formula & space group & system & method & remark & result \\
\hline
O3-RhNaO$_{2}$ & R-3m & platinum atom occupying a rhodium lattice site, 1-in-7 doping, with +0.75% equibiaxial strain parallel to (0001) & r2SCAN+rVV10 & - & net magnetic moment of the simulation cell (spin only) 1 Bohr magnetons; maximum site-projected spin moment 0.554 Bohr magnetons \\
cadmium bromide (CdBr$_{2}$) & - & gallium atom occupying a cadmium lattice site in a sheet, substituted fraction x = 1/12 & PBE & - & net magnetic moment of the simulation cell (spin only) 1 Bohr magnetons; maximum site-projected spin moment 0.325 Bohr magnetons \\
Al$_{2}$NP & P3m1 & silicon atom occupying a phosphorus lattice site, substituted fraction x = 1/9 & r2SCAN & doubtful: the moment doesn't fit the electron count, so bands are partly filled on this k-mesh & net magnetic moment of the simulation cell (spin only) 0.629 Bohr magnetons; maximum site-projected spin moment 0.100 Bohr magnetons \\
ordered Ga$_{0.2}$Al$_{0.8}$P$_{0.6}$As$_{0.4}$ & Cm & neutral arsenic vacancy defect (next to 1 Al and 3 Ga), simulation box of 30 atoms & vdW-DF-C09 & doubtful: the moment doesn't fit the electron count, so bands are partly filled on this k-mesh & net magnetic moment of the simulation cell (spin only) 0.521 Bohr magnetons; maximum site-projected spin moment 0.098 Bohr magnetons \\
Sc$_{3}$Y$_{2}$N$_{5}$ & I4/mmm & oxygen atom occupying a nitrogen lattice site (next to 6 Sc), x_O = 20% & vdW-DF-cx & doubtful & net magnetic moment of the simulation cell (spin only) 0.078 Bohr magnetons; maximum site-projected spin moment 0.053 Bohr magnetons \\
AlGaO$_{3}$ & Cm & titanium atom occupying an aluminum lattice site (6-fold site), substituted fraction x = 1/6 & PBEsol & - & net magnetic moment of the simulation cell (spin only) 0.944 Bohr magnetons; maximum site-projected spin moment 0.803 Bohr magnetons \\
cubic rubidium magnesium fluoride & - & neutral magnesium vacancy defect, simulation box of 40 atoms & PBE+D3 & - & net magnetic moment of the simulation cell (spin only) 1.998 Bohr magnetons; maximum site-projected spin moment 0.234 Bohr magnetons \\
ordered GeSn$_{1.5}$Si$_{0.5}$N$_{4}$ & Pm & indium atom occupying a tin lattice site (site 2 of 3), substituted fraction x = 1/6 & HSEsol & doubtful & net magnetic moment of the simulation cell (spin only) 1 Bohr magnetons \\
GaAlP2 & P-4m2 & neutral P vacancy, 32-atom cell & PBEsol+D3(BJ) & doubtful & net magnetic moment of the simulation cell (spin only) 0.347 Bohr magnetons; maximum site-projected spin moment 0.034 Bohr magnetons \\
barium zirconate (BaZrO$_{3}$) & I4/mcm & nitrogen atom occupying an oxygen lattice site (6-fold site), x_N = 8.33% & PBEsol & - & net magnetic moment of the simulation cell (spin only) 1 Bohr magnetons; maximum site-projected spin moment 0.580 Bohr magnetons \\
ordered Mg$_{0.5}$Cd$_{0.5}$Se$_{0.25}$Te$_{0.75}$ & C2 & antimony atom occupying a tellurium lattice site (site 1 of 2), x_Sb = 8.33% & PBEsol & doubtful & net magnetic moment of the simulation cell (spin only) 0.333 Bohr magnetons; maximum site-projected spin moment 0.079 Bohr magnetons \\
1T-titanium disulfide & P-3m1 & vanadium atom occupying a titanium lattice site, 1-in-9 doping, with +1% equibiaxial strain parallel to (0001) & rev-vdW-DF2 & doubtful: the moment doesn't fit the electron count, so bands are partly filled on this k-mesh & net magnetic moment of the simulation cell (spin only) 0.777 Bohr magnetons; maximum site-projected spin moment 0.720 Bohr magnetons \\
AgCrSe2 & R3m & Cl substituting for Se (6-fold site), 1 in 14 & PBE & - & net magnetic moment of the simulation cell (spin only) 22 Bohr magnetons; maximum site-projected spin moment 3.092 Bohr magnetons \\
Mg$_{2}$SrN$_{2}$ & P-3m1 & neutral strontium self-interstitial, simulation box of 30 atoms & PBEsol & doubtful: the moment doesn't fit the electron count, so bands are partly filled on this k-mesh & net magnetic moment of the simulation cell (spin only) 0.936 Bohr magnetons; maximum site-projected spin moment 0.026 Bohr magnetons \\
Al$_{3}$PAs$_{2}$ & P3m1 & neutral lithium interstitial, simulation box of 24 atoms & WC & doubtful & net magnetic moment of the simulation cell (spin only) 0.000 Bohr magnetons; maximum site-projected spin moment 0.000 Bohr magnetons \\
Al$_{2}$ScGaO$_{6}$ & R3 & neutral aluminum vacancy defect (site 2 of 2), simulation box of 40 atoms & PBE & - & net magnetic moment of the simulation cell (spin only) 3.001 Bohr magnetons; maximum site-projected spin moment 0.270 Bohr magnetons \\
tantalum pentoxide (Ta$_{2}$O$_{5}$) & Pmmn & hafnium atom occupying a tantalum lattice site, x_Hf = 25% & HSEsol & doubtful & net magnetic moment of the simulation cell (spin only) 0.998 Bohr magnetons \\
ordered Si$_{0.875}$Ge$_{0.125}$ & P-43m & arsenic atom occupying a germanium lattice site, substituted fraction x = 1/4 & LAK & doubtful & net magnetic moment of the simulation cell (spin only) 0.455 Bohr magnetons; maximum site-projected spin moment 0.013 Bohr magnetons \\
zirconia (ZrO$_{2}$) & P4$_{2}$/nmc & scandium atom occupying a zirconium lattice site, substituted fraction x = 1/8 & PBEsol & doubtful & net magnetic moment of the simulation cell (spin only) 0.264 Bohr magnetons; maximum site-projected spin moment 0.020 Bohr magnetons \\
Al$_{2}$Bi$_{2}$Cu$_{2}$S$_{3}$Cl$_{8}$ & P6$_{3}$/m & lead atom occupying a bismuth lattice site, substituted fraction x = 1/4 & PBE+D3 & doubtful & net magnetic moment of the simulation cell (spin only) 0.100 Bohr magnetons; maximum site-projected spin moment 0.025 Bohr magnetons \\
NaPdPSe4 & Fmmm & P(Pd)[0], 28-atom simulation cell & PBEsol & doubtful: the moment doesn't fit the electron count, so bands are partly filled on this k-mesh & net magnetic moment of the simulation cell (spin only) 0.778 Bohr magnetons; maximum site-projected spin moment 0.155 Bohr magnetons \\
ordered LiTa$_{0.5}$Nb$_{0.5}$O$_{3}$ & R3 & platinum atom occupying a lithium lattice site (site 1 of 2), substituted fraction x = 1/8 & PBE & - & net magnetic moment of the simulation cell (spin only) 1 Bohr magnetons; maximum site-projected spin moment 0.743 Bohr magnetons \\
beta-silicon carbide & - & phosphorus atom occupying a carbon lattice site, substituted fraction x = 1/16 & LDA & doubtful & net magnetic moment of the simulation cell (spin only) 0.000 Bohr magnetons; maximum site-projected spin moment 0.000 Bohr magnetons \\
ordered MgS$_{0.875}$Se$_{0.125}$ & P3m1 & phosphorus atom occupying a sulfur lattice site (site 3 of 7), x_P = 4.76% & PBE & - & net magnetic moment of the simulation cell (spin only) 0.999 Bohr magnetons; maximum site-projected spin moment 0.585 Bohr magnetons \\